DFT results

niobium ruthenium silicide Nb<sub>2</sub>RuSi<sub>2</sub> in C2/m, No. 12, neutral silicon-on-niobium antisite defect (Si<sub>Nb</sub>), 30-atom cell, chemical potentials of the pure elements
functional: hybrid DFT (HSE06)
remark: doubtful: it includes the strain energy of another functional's geometry
defect formation energy: 2.1 eV

magnesium copper oxide Mg<sub>5</sub>CuO<sub>6</sub> in C2/m, No. 12
functional: hybrid DFT (HSE06)
remark: doubtful
calculated widest gap near the Fermi level: 3.403 eV

ScCoH3 in Cmcm
functional: PBEsol+SOC
density of states within about 0.2 eV of the Fermi level: 0.240 states/eV per atom

HfZrAs<sub>2</sub>S<sub>2</sub> in C2, No. 5, neutral hafnium vacancy (V<sub>Hf</sub>), 30-atom cell, chemical potentials of the pure elements
functional: r2SCAN+D3(BJ)-ATM
remark: doubtful: it includes the strain energy of another functional's geometry
defect formation energy: 6.4 eV

In<sub>2</sub>Ga<sub>2</sub>AlP<sub>4</sub>Sb in Pm, No. 6
functional: DFT (r2SCAN)
volume: 24 Å³/atom

zinc nitride ZnN<sub>6</sub> in C2, No. 5, gold atom occupying a zinc lattice site (Au<sub>Zn</sub>), 12.5% Au substitution
functional: DFT (r2SCAN)
remark: doubtful: the cell isn't fully relaxed
net spin moment of the cell: 1 μB
largest spin moment on one atom: 0.380 μB

In<sub>3</sub>Ga<sub>2</sub>P<sub>2</sub>As<sub>3</sub> in Cm, No. 8, (010) surface plane, film 6.2 angstroms in thickness
functional: DFT (r2SCAN)
surface energy: 0.7 J/m2

A15 Ta<sub>3</sub>Au in Pm-3n, No. 223, iron atom occupying a gold lattice site (Fe<sub>Au</sub>), 1 out of 8
functional: DFT (PBEsol)
substitution energy: -0.2 eV

Sc-Ru-Ir-Al compound Sc<sub>3</sub>Ru<sub>2</sub>IrAl<sub>3</sub> in P-62m, No. 189
functional: DFT (r2SCAN)
lattice constant a: 6.731 Å
lattice constant c: 3.884 Å
density: 6.648 g/cm³
mean distance to the nearest neighbour: 2.638 Å
shortest distance between two atoms: 2.554 Å

CaBiO<sub>2</sub>I in Cmcm, No. 63, fluorine atom occupying an oxygen lattice site (F<sub>O</sub>), 1 out of 12
functional: hybrid DFT (HSE06)
calculated widest gap near the Fermi level: 3.016 eV
calculated gap between filled and empty levels: 0.000 eV

LaPtSbO<sub>6</sub> in P312, No. 149, (11-20) surface plane, film 7.9 angstroms in thickness
functional: r2SCAN+rVV10
ionization energy: 6.2 eV

MgAgPdZn in Pmmm
functional: HSEsol+SOC
remark: doubtful: it relaxed to a cell whose proportions differ from the given one's by over 8%
volume: 15 Å³/atom